PET-OMAD-S (machine-learned potential) predicts that Ba₃GeN in Pm3̄m, No. 221 has an enthalpy of formation of -0.40 eV per atom.
LAK predicts that InNi₆Ta in P4/mmm, No. 123 has a D(E) averaged from about 0.2 eV below to about 0.2 eV above EF of 0.208 states/eV per atom.
DFT (LDA) predicts that InPdTi in Cmcm, No. 63 (cell parameters taken from HfPdIn) has a magnetic moment of 0.00 μ_B/atom.
hybrid DFT (HSE06) predicts that WSi₂C₃ in P3m1, No. 156 has a calculated band gap of 0.00 eV.
HSE12 gives CdMgS₂ in R3m, No. 160 (at 1.5 GPa) a calculated lowest direct bandgap of 3.366 eV.
DFT (PBEsol) predicts that Hg₄BeS₄Te in R3m, No. 160 has a calculated band gap of 0.00 eV.
PET-OMat-S (machine-learned potential) gives NiIr₄ in R3̄m, No. 166 (under biaxial strain of -3% in the (0001) plane) an elastic strain energy of 58.52 meV atom⁻¹ and a mean biaxial stress (tension positive) of -24.21 GPa.
r2SCAN-L gives Au₃Mo in Pmmn, No. 59 a D(E) averaged from about 0.2 eV below to about 0.2 eV above EF of 0.886 states/eV per atom, a spin polarization near the Fermi level of 51.55 % and a maximum local spin moment of 1.108 μ_B.
DFT (LDA) gives AlGeO₃ in P3̄1m, No. 162 an enthalpy of formation of -2.57 eV per atom.
DFT (PBEsol) gives Pd₇Te in Fm3̄m, No. 225 a mean atomic volume of 15.3 Å³/atom.
PET-MAD-S 1.6 (machine-learned potential) gives VNa₂KO₄ in I4̄2m, No. 121 (at 5 GPa) a mean atomic volume of 13.6 Å³/atom.
r2SCANh predicts that PbLaKF₆ in P3, No. 143 has a calculated band gap of 6.46 eV.
GW (G₀W₀@r2SCAN) gives orthorhombic ZrSrO₃ in Pnma, No. 62 (under biaxial strain of -1% in the (001) plane) a calculated band gap of 5.55 eV.
DFT (LDA) predicts that NiMo₂Ti₃ in P4/mmm, No. 123 has an enthalpy of formation of -0.23 eV per atom.
DFT (PBEsol) gives Nb2S5 in C2/m an enthalpy of formation of -0.63 eV per atom.
DFT (r2SCAN) predicts that Be₄SeTe₃ in P4̄m2, No. 115 (at 2 GPa) has an a of 3.887 Å, a c lattice constant of 10.94 Å, a density of 5.000 g cm⁻³, a mean distance to the closest neighbouring atom of 2.361 Å, a shortest Te–neighbor distance in the first coordination shell of 2.406 Å and a first-shell Te bond distance (max.) of 2.411 Å.
SevenNet-0 (machine-learned potential) gives Sr2Bi2S7 in Imma a mean atomic volume of 26.6 Å³/atom.
r2SCAN-L predicts that BeZnGe2As4 in I-4 has a me* of 0.22 m_0.
DFT (r2SCAN) gives hexagonal WC in P-6m2 (+4.5% shear strain between [0001] and [11-20]) a lowest optical phonon frequency at Γ (imaginary shown as negative) of 525.7 cm⁻¹.
hybrid DFT (HSE06) predicts that CdNi2Ga in P4/mmm has a bulk modulus K of 136 GPa.
MACE-MPA-0 (machine-learned potential) predicts that TaHf₃N₄ in Pmm2, No. 25 (under uniaxial strain of +0.75% in the [100] direction) has an elastic strain energy of 0.830 meV atom⁻¹ and a uniaxial stress (tension positive) of 3.087 GPa.
DFT (r2SCAN) predicts that AgSrO₂ in C2/m, No. 12 (ε = +2.4% along [001], all other strain components zero) has an elastic strain energy of 3.348 meV atom⁻¹ and a uniaxial stress (tension positive) of 2.847 GPa.
hybrid DFT (HSE06) predicts that rhombohedral NbKO₃ (under uniaxial strain of +1.5% in the [11̄00] direction) has a calculated band gap of 3.38 eV.
DFT (r2SCAN) gives TiPbO₃ in P2₁/m, No. 11 ((100) plane strained biaxially by +3%, remaining dimensions unchanged) an elastic strain energy of 11.14 meV atom⁻¹ and a mean biaxial stress (tension positive) of 3.684 GPa.